Simulation summary

Pd on the Ru site in rhombohedral VRuCoSi₃ (R3m) (1-in-4 replacement) was studied in DFT (PBEsol), where its substitution energy equals -0.01 eV.
Ge on the Ga site in orthorhombic YPdGa₂ (Cmcm) (1-in-16 replacement) was studied in PET-OMAD-S (machine-learned potential), where its substitution energy equals -0.07 eV.
Ag on the Ru site in hexagonal Mg₂RuGa (P6₃/mmc) (1-in-8 replacement) was studied in DFT (PBEsol) (remark: doubtful), where its substitution energy equals -0.04 eV.
Bi substituting for Os in OsCl4 (Cmmm) (1 in 6) was studied in MACE-MPA-0 (machine-learned potential) (remark: doubtful: it includes the strain energy of another functional's geometry), where its substitution energy equals -1.95 eV.
Within HSE06 hybrid DFT, Ge on the Si site in orthorhombic BeSiN₂ (Pna2₁) (1-in-8 replacement) (remark: doubtful: it includes the strain energy of another functional's geometry) is found to have a substitution energy of 2.60 eV.
Within HSE06 hybrid DFT, F on the O site (next to 2 Nb) in tetragonal KNbO₃ (1-in-24 replacement) (remark: doubtful) is found to have a substitution energy of -0.66 eV.
Sr on the Ca site in tetragonal CaPtAl (P4/nmm) (1-in-8 replacement) was studied in DFT (PBEsol), where its substitution energy equals 0.27 eV.
Within DFT (PBEsol), Ni on the Ag site in rhombohedral Mg₄Pt₂Ag (R3̄m) (1-in-4 replacement) is found to have a substitution energy of 0.48 eV.
Within PET-OMAD-S (machine-learned potential), Ga substituting for In (site 3 of 6) in In6AsSb5 (P1) (1 in 18) is found to have a substitution energy of -0.11 eV.
Cd on the In site in tetragonal FePd₆In (P4/mmm) (1-in-4 replacement) was studied in DFT (PBEsol), where its substitution energy equals 0.69 eV.
Within HSE06 hybrid DFT, Zr substituting for W in WTi2VC4 (P-1) (1 in 4) (remark: doubtful: it includes the strain energy of another functional's geometry) is found to have a substitution energy of -1.07 eV.
Within r2SCAN meta-GGA, S on the Se site (site 7 of 8) in trigonal ordered Hf₀.₅Zr₀.₅SnSe₄ (P3m1) (1-in-32 replacement) (remark: doubtful: it includes the strain energy of another functional's geometry) is found to have a substitution energy of -0.38 eV.
O on the N site (site 3 of 4) in monoclinic ordered In₀.₅Ga₀.₅N (Pc) (1-in-16 replacement) was studied in MACE-MPA-0 (machine-learned potential), where its substitution energy equals -2.45 eV.
Zr substituting for Ti in Ti2NbZn3 (P4/mmm) (1 in 8) was studied in DFT (PBEsol), where its substitution energy equals 0.03 eV.
Si substituting for Cu (site 1 of 2) in Cu3SbS4 (Pmn21) (1 in 12) was studied in BEEF-vdW (remark: doubtful: it includes the strain energy of another functional's geometry), where its substitution energy equals -0.47 eV.
Sb on the Sn site (next to 12 Nb) in orthorhombic Ta₂Nb₁₀Sn₃As (Pmmm) (1-in-6 replacement) was studied in SevenNet-l3i5 (machine-learned potential), where its substitution energy equals -0.30 eV.
Within PET-OMAD-S (machine-learned potential), Ge substituting for B (6-fold site) in alpha-B (R-3m) (1 in 48) is found to have a substitution energy of 3.03 eV.
Within SG4, Sn substituting for In (site 3 of 3) in In3GaAs4 (P-4m2) (1 in 12) (remark: doubtful) is found to have a substitution energy of 0.60 eV.
Within DFT (PBEsol), Re on the Sn site in tetragonal Cu₂ZnSnSe₄ (I4̄2m) (1-in-5 replacement) is found to have a substitution energy of 2.63 eV.
Within DFT (PBEsol), Pt on the In site in epsilon-In₂S₃ (1-in-12 replacement) is found to have a substitution energy of 1.32 eV.
Ru on the W site in tetragonal WGe₂ (I4/mmm) (1-in-9 replacement) was studied in SCAN+rVV10 (remark: doubtful: it includes the strain energy of another functional's geometry), where its substitution energy equals -0.06 eV.
Within TM, Cd on the Nb site in C15 NbCo₂ (1-in-8 replacement) (remark: doubtful: it includes the strain energy of another functional's geometry) is found to have a substitution energy of 1.38 eV.
Within HSE06 hybrid DFT, Au on the Ag site (3-fold site) in orthorhombic Ag₂BiO₃ (Pnn2) (1-in-8 replacement) is found to have a substitution energy of 0.61 eV.
Se on the Te site in rhombohedral Sn₂AsTe (R3̄m) (1-in-7 replacement) was studied in r2SCAN meta-GGA, where its substitution energy equals -0.22 eV.
Ba on the K site in monoclinic KPbF₂Br (C2/c) (1-in-6 replacement) was studied in PET-OMAD-S (machine-learned potential), where its substitution energy equals -1.69 eV.
Within r2SCAN meta-GGA, Ir substituting for Rh in TaNbMoRh (F-43m) (1 in 8) is found to have a substitution energy of -0.41 eV.
La substituting for Sr in Sr3Ni4Sb4 (I-42m) (1 in 9) was studied in DFT-LDA (remark: doubtful: it includes the strain energy of another functional's geometry), where its substitution energy equals -0.15 eV.
Ta on the Zr site in tetragonal ScZrBi (I4/mmm) (1-in-10 replacement) was studied in optB88-vdW (remark: doubtful: it includes the strain energy of another functional's geometry), where its substitution energy equals 0.98 eV.
Within r²SCAN+rVV10, Pb substituting for Ga (next to 1 In, 2 S and 1 Se) in a sheet of In3Ga3SSe5 (1 in 9) (remark: doubtful: it includes the strain energy of another functional's geometry) is found to have a substitution energy of 1.46 eV.
Within HSE06 hybrid DFT, Te substituting for S in a sheet of NbS2H (1 in 18) is found to have a substitution energy of 0.75 eV.
Within DFT-LDA, F on the B site in hexagonal AlB₂ (P6/mmm) (1-in-36 replacement) (remark: doubtful: it includes the strain energy of another functional's geometry) is found to have a substitution energy of 1.01 eV.
Within HSE06 hybrid DFT, K on the Sr site (site 3 of 3) in rhombohedral Sr₃Sc₄O₉ (R3) (1-in-6 replacement) (remark: doubtful: it includes the strain energy of another functional's geometry) is found to have a substitution energy of 4.89 eV.